| formula | case | functional | shift of the vacuum level from the unmodified surface (against the potential deep in the slab) [eV] |
|---|---|---|---|
| β-Si3N4(0001) with 6.0 NH2 and 6.0 NH per nm², after replacing 4.0 NH2 per nm² by Br | 1.50 nm² cell | HSE06//r2SCAN+rVV10 | 1.68 |